Calculated properties

Q: What does r2SCAN+rVV10 with HSE06 band edges give for Ru on the Al site in cubic aluminum antimonide (each chemical potential set to the energy per atom of the pure element) (remark: not checked against measurements)?
A: The formation energy with Fermi level in mid gap is 2.64 eV and the most stable charge with Fermi level in mid gap is 0.00 e.

Q: What does DFT-r2SCAN give for an O atom (bonded to 2 Ga and 1 Zn; 2.73 Å from the defect) at interstitial H (charge -1; as a hydroxyl; nearest metals Ga at 2.4 Å, Zn at 2.4 Å, Ga at 2.7 Å, Ga at 2.9 Å and Ga at 2.9 Å) in amorphous Ga-Zn oxide (Ga:Zn = 2:1) (remark: such values missed their lab check; a learned potential made the glass; metals trap two of the electrons, and in HSE06 such forms are almost never as stable as charge +1; includes a lasting rearrangement of the glass)?
A: The quadrupole coupling C_Q of ¹⁷O is 5.10 MHz and the field-gradient asymmetry η is 0.09.

Task: estimate the transition-state theory on ωB97M-V//r2SCAN+rVV10 result for the reaction O-H* + O-SiH3* → (O)2SiH2* + H2 (later ligand exchange; following O-H* + SiH3(NiPr2) → O-SiH3* + HNiPr2; the grafted Si is bonded to one O of the surface) on OH-covered a-SiO$_{2}$ with 4.1 OH nm⁻² (lateral cell area of 1.45 nm²) (remark: r2SCAN+rVV10 missed its lab check on barriers; one patch of a glass that a learned potential made).
Answer: log10 of the rate constant of crossing the barrier in s⁻¹ (100 °C) -6.4, log10 of the rate constant of crossing the barrier in s⁻¹ (200 °C) -2.7, log10 of the rate constant of crossing the barrier in s⁻¹ (300 °C) -0.4 and log10 of the rate constant of crossing the barrier in s⁻¹ (400 °C) 1.3

Q: What does ωB97M-V//ωB97X-D3(BJ) give for the gas-phase protolysis IrF6 + HCOOH → Ir(HCOO)F5 + HF?
A: The Eckart tunneling factor at the highest transition state (100 °C) is 1, the Eckart tunneling factor at the highest transition state (200 °C) is 1, the Eckart tunneling factor at the highest transition state (300 °C) is 1 and the Eckart tunneling factor at the highest transition state (400 °C) is 1.

Q: What does r2SCAN+rVV10//rev-vdW-DF2 give for CH$_{3}$CH(CH$_{3}$)O adsorbed on the Al-terminated (110) surface of γ-TiAl (remark: the same calculation in rev-vdW-DF2 missed its lab check; the slab's lower magnetic state isn't used)?
A: The formation energy (against CH4(g), H2O(g) and H2(g)) is 0.83 eV.

Q: What does r2SCAN + SOC + Boltzmann transport with a constant mean free path give for NiAs-type platinum monobismuthide (structure optimized with r2SCAN) (remark: not checked against measurements)?
A: The transverse orbital magnetoresistance Δρ/ρ (averaged over three axes, with field times mean free path at 100 T nm) is 0.90 %, the transverse orbital magnetoresistance Δρ/ρ (averaged over three axes, with field times mean free path at 1000 T nm) is 32 %, the longitudinal orbital magnetoresistance Δρ/ρ (averaged over three axes, with field times mean free path at 100 T nm) is 0.35 % and the longitudinal orbital magnetoresistance Δρ/ρ (averaged over three axes, with field times mean free path at 1000 T nm) is 11 %.

Task: estimate the B2GP-PLYP-D3(BJ)//ωB97X-D3(BJ) result for the gas-phase dissociative electron attachment e⁻ + GaH(NH2) → GaH + NH2⁻ (remark: not checked against measurements).
Answer: thermochemical threshold energy at 0 K 1.57 eV

Task: estimate the HSE06 + Boltzmann transport with a constant mean free path result for V5SiB2 [I4/mcm] (r2SCAN structure) (remark: the same calculation in r2SCAN missed its lab check).
Answer: ordinary weak-field Hall coefficient at 295 K (negative if electron-like) (field along a) 4.71 ×10⁻¹⁰ m³/C, ordinary weak-field Hall coefficient at 295 K (negative if electron-like) (field along c) 4.38 ×10⁻¹⁰ m³/C and ordinary weak-field Hall coefficient at 295 K (negative if electron-like) (averaged over directions) 4.60 ×10⁻¹⁰ m³/C

Q: What does HISS + transition-state theory with a kT/h prefactor give for a regular Si-Si bond near the nitrided SiO$_{2}$/Si(001) interface (1.2 Å into the Si from interface 1, total charge 0, reaction: Si-Si + H2S → Si-SH + H-Si) (remark: one path at one site in one model; not checked against measurements)?
A: The log10 of the zero-point-corrected forward rate per second (at 125 °C) is -13.3, the log10 of the zero-point-corrected forward rate per second (at 400 °C) is -2.4, the log10 of the zero-point-corrected reverse rate per second (at 125 °C) is -0.9 and the log10 of the zero-point-corrected reverse rate per second (at 400 °C) is 5.0.

Q: What does DFT-PBEsol give for the band of the symmetric C-H stretch of CH3 bonded to C (3 modes per cell) at the reacting site after the step O-H* + Hf(NEtMe)4 → O-Hf(NEtMe)3* + HNEtMe on Si(100)-(2×1), with one OH and one H on each dimer, and every OH on the same side of the row (1.2 nm² cell) (remark: not checked against measurements; the product may have lower forms; rough, from few k-points)?
A: The infrared intensity (per cell, summed over both in-plane directions) is 59 km/mol.

Task: estimate the DFT-HSE06 result for Si on Hf's site next to interstitial O in monoclinic HfO2 [P21/c] (in its lowest form at each charge) (remark: not checked against measurements).
Answer: lowest principal value of the elastic dipole (positive if it expands the crystal) (charge -2, Fermi level at the valence band top) -14.2 eV, middle principal value of the elastic dipole (positive if it expands the crystal) (charge -2, Fermi level at the valence band top) -5.3 eV and highest principal value of the elastic dipole (positive if it expands the crystal) (charge -2, Fermi level at the valence band top) 10.3 eV

Task: estimate the PBE0-D3(BJ)/SMD//B3LYP-D4 result for the aqueous cleavage of the Si-C bond of Si(NH2)3-CH2SiH3 (a cluster model of SiCN) by water (3 further explicit waters, in pure water, associative path) (remark: this method missed its lab check; probably overstates the barrier, as another protonated group would leave first).
Answer: Gibbs energy barrier at 25 °C (largest rise from the reactants or any minimum reached first, even off the path) 130.5 kJ/mol and log10 of the Eyring rate per bond in s⁻¹ (25 °C, in pure water) -10.1